HSE06 on r2SCAN geometries predicts that F-43m GaAs with [Mg_Ga] = 1.4×10²¹ cm⁻³ (6.25% of Ga sites) (neutral dopants on a regular lattice, r2SCAN cell of the dopant-free crystal, SOC off) (remark: not checked against measurements) has a number of mobile holes per impurity atom of 1 and a computed intrinsic band gap of the host material of 1.300 eV. LAK on r2SCAN geometries gives Si3Ge in the P-4m2 structure with 2.08% substitution of Si by Ga (7.5×10²⁰ cm⁻³) (ordered alloy, periodic array of neutral dopants, site beside 2 Si and 2 Ge, at the undoped r2SCAN lattice, site symmetry mm2, no spin-orbit coupling) (remark: not checked against measurements; another form is close in energy, and other methods may prefer it) a number of mobile holes per impurity atom of 1. HSE06 on r2SCAN geometries gives P-site-doped InP (F-43m) with 7.3×10²⁰ C atoms per cm³ (3.7% of that sublattice) (periodic impurity array (q = 0), undoped r2SCAN+rVV10 latt. params., w/o SOC) (remark: not checked against measurements) a number of mobile holes per impurity atom of 1 and a computed intrinsic band gap of the host material of 1.406 eV. r2SCAN gives In-site-doped InAs (F-43m) with 6.6×10²⁰ Zn atoms per cm³ (3.7% of that sublattice) (periodic impurity array (q = 0), undoped r2SCAN+rVV10 latt. params., w/o SOC) (remark: not checked against measurements) a number of mobile holes per impurity atom of 1.